Calculated properties

* InGaZnO$_4$ in a low-density amorphous state at 5.53 g/cm³, O atom (bonded to 2 In and 1 Ga; 3.75 Å from the defect) at an O vacancy (charge 0; the missing O was bonded to 2 In and 1 Ga; nearest metals In at 1.9 Å, In at 2.0 Å, Ga at 2.9 Å, Zn at 3.9 Å and Zn at 4.0 Å): LAK on r2SCAN geometries (remark: such values missed their lab check; a learned potential made the glass) nuclear quadrupole coupling constant C_Q of ¹⁷O 4.78 MHz